| Crystal | Space group | Theory | ΔHf [eV per atom] |
|---|---|---|---|
| CsMgH3 | R-3m, no. 166 | r2SCAN | -0.3 |